DFT results

Rh(100) surface carrying 3.5 adsorbed sulfur atoms per nm², with no termination before adsorption, lateral cell area of 1.15 nm²; rev-vdW-DF2//r2SCAN+rVV10 (remark: r2SCAN+rVV10 missed its lab check on level shifts); E_vac − EF: 5.41 eV; work-function difference, modified minus unmodified surface: 0.03 eV
Al3Ti (I4/mmm), free-standing 2.88 nm thick (101) film, D022 structure, 33 atomic layers, both faces Al-terminated and cut 0.87 Å above the next Al layer; RPBE on rescaled r2SCAN geometries (remark: this method missed its lab check on elements' work functions); electron work function: 3.95 eV